{"formula": "Si_Ga near the Si3N4/Al0.25Ga0.75N polar-face interfaces", "case": "in the Al0.25Ga0.75N layer, 3.2 Å from its metal-polar (0001) boundary with Si3N4 (interface 1)", "xc": "HSE06 hybrid DFT", "remark": "one site in one model; shallow levels aren't counted", "equilibrium trap charge state with the Fermi level at E_v of Al0.25Ga0.75N [e]": 1, "thermodynamically stable charge state at E_F = E_CBM in Al0.25Ga0.75N [e]": 0.00}
{"formula": "near-interface interstitial H atom in the Al2O3-on-Al0.25Ga0.75N(0001) stack", "case": "4.6 Å from interface 2 into the amorphous Al2O3 layer, N-polar Al0.25Ga0.75N(000-1) in contact with a-Al2O3, +1 charge state bonded to 1 O, -1 charge state bonded to 2 Al", "xc": "HSE06 hybrid DFT", "remark": "one site in one model; shallow levels aren't counted; its depth differs with its charge", "equilibrium trap charge state with the Fermi level at E_v of Al0.25Ga0.75N [e]": 1, "thermodynamically stable charge state at E_F = E_CBM in Al0.25Ga0.75N [e]": -1}
{"formula": "interstitial H near the interface of SiO2 with Al0.25Ga0.75N of either polarity", "case": "3.6 Å on the a-SiO2 side of interface 1, Al0.25Ga0.75N(0001) metal face, +1 state bonded to 1 O, -1 state bonded to 1 Si", "xc": "HISS", "remark": "one site in one model; shallow levels aren't counted; the defect moves or rebonds away from this site; its depth differs with its charge", "equilibrium trap charge state with the Fermi level at E_v of Al0.25Ga0.75N [e]": 1, "thermodynamically stable charge state at E_F = E_CBM in Al0.25Ga0.75N [e]": -1}